[r2SCAN+rVV10] AgAu2AlTe4 in I-42m (remark: metallic, and in good metals electrons carry most of the heat): bulk over shear modulus = 6.45, longitudinal sound speed = 3.11 km/s, transverse sound speed = 1.12 km/s, mean sound speed = 1.27 km/s, Debye temperature = 122 K, minimum lattice thermal conductivity = 0.31 W/(m K)
[r²SCAN] ordered MnAs0.25P0.75 in Pmm2 (remark: metallic, and in good metals electrons carry most of the heat): bulk over shear modulus = 1.26, longitudinal sound speed = 5.11 km/s, transverse sound speed = 3.17 km/s, mean sound speed = 3.50 km/s, Debye temperature = 422 K, minimum lattice thermal conductivity = 1.0 W/(m K)
[r2SCAN+rVV10] C10H7F2N3O in P-1: bulk over shear modulus = 2.90, longitudinal sound speed = 3.57 km/s, transverse sound speed = 1.74 km/s, mean sound speed = 1.95 km/s, Debye temperature = 272 K, minimum lattice thermal conductivity = 0.86 W/(m K)
[r2SCAN+U] K2MnF6 in P63mc: bulk over shear modulus = 1.90, longitudinal sound speed = 3.95 km/s, transverse sound speed = 2.20 km/s, mean sound speed = 2.44 km/s, Debye temperature = 300 K, minimum lattice thermal conductivity = 0.79 W/(m K)
[r2SCAN+rVV10] Ca3In2As4 in Pnnm: bulk over shear modulus = 1.53, longitudinal sound speed = 4.52 km/s, transverse sound speed = 2.67 km/s, mean sound speed = 2.96 km/s, Debye temperature = 299 K, minimum lattice thermal conductivity = 0.63 W/(m K)
[r²SCAN] Sr2YPd4Sb3 in P-4m2 (remark: metallic, and in good metals electrons carry most of the heat): bulk over shear modulus = 3.86, longitudinal sound speed = 3.78 km/s, transverse sound speed = 1.66 km/s, mean sound speed = 1.87 km/s, Debye temperature = 194 K, minimum lattice thermal conductivity = 0.48 W/(m K)
[r2SCAN+rVV10] Ba3Zr2Se7 in I4/mmm: bulk over shear modulus = 2.08, longitudinal sound speed = 4.20 km/s, transverse sound speed = 2.27 km/s, mean sound speed = 2.53 km/s, Debye temperature = 242 K, minimum lattice thermal conductivity = 0.50 W/(m K)
[r2SCAN+rVV10] HfSnTe4 in Cmc2_1: bulk over shear modulus = 1.49, longitudinal sound speed = 2.65 km/s, transverse sound speed = 1.58 km/s, mean sound speed = 1.74 km/s, Debye temperature = 164 K, minimum lattice thermal conductivity = 0.32 W/(m K)
[r²SCAN] MgZrNi2Bi2 in I-42d: bulk over shear modulus = 1.71, longitudinal sound speed = 4.40 km/s, transverse sound speed = 2.52 km/s, mean sound speed = 2.80 km/s, Debye temperature = 307 K, minimum lattice thermal conductivity = 0.71 W/(m K)
[r2SCAN+rVV10] C12H12Cl2CuN4O10 in P-1: bulk over shear modulus = 3.00, longitudinal sound speed = 3.50 km/s, transverse sound speed = 1.68 km/s, mean sound speed = 1.89 km/s, Debye temperature = 259 K, minimum lattice thermal conductivity = 0.81 W/(m K)
[r2SCAN+rVV10] BaAuP in P6_3/mmc (remark: metallic, and in good metals electrons carry most of the heat): bulk over shear modulus = 1.72, longitudinal sound speed = 3.88 km/s, transverse sound speed = 2.22 km/s, mean sound speed = 2.47 km/s, Debye temperature = 250 K, minimum lattice thermal conductivity = 0.54 W/(m K)
[r²SCAN] CrPd4 in I4/m (remark: metallic, and in good metals electrons carry most of the heat): bulk over shear modulus = 2.84, longitudinal sound speed = 4.84 km/s, transverse sound speed = 2.37 km/s, mean sound speed = 2.66 km/s, Debye temperature = 323 K, minimum lattice thermal conductivity = 0.88 W/(m K)
[r²SCAN] Pb3Zn3WO6(PO4)2 in P321: bulk over shear modulus = 2.68, longitudinal sound speed = 4.33 km/s, transverse sound speed = 2.16 km/s, mean sound speed = 2.42 km/s, Debye temperature = 301 K, minimum lattice thermal conductivity = 0.84 W/(m K)
[r²SCAN] SnSi2O6 in C2/c: bulk over shear modulus = 1.65, longitudinal sound speed = 6.91 km/s, transverse sound speed = 4.00 km/s, mean sound speed = 4.44 km/s, Debye temperature = 575 K, minimum lattice thermal conductivity = 1.6 W/(m K)
[r2SCAN+U] La3MoO7 in P2_12_12_1: bulk over shear modulus = 2.01, longitudinal sound speed = 5.57 km/s, transverse sound speed = 3.05 km/s, mean sound speed = 3.40 km/s, Debye temperature = 411 K, minimum lattice thermal conductivity = 1.1 W/(m K)
[r²SCAN] Pd6AuSn in C2/m (remark: metallic, and in good metals electrons carry most of the heat): bulk over shear modulus = 4.47, longitudinal sound speed = 4.22 km/s, transverse sound speed = 1.75 km/s, mean sound speed = 1.98 km/s, Debye temperature = 235 K, minimum lattice thermal conductivity = 0.68 W/(m K)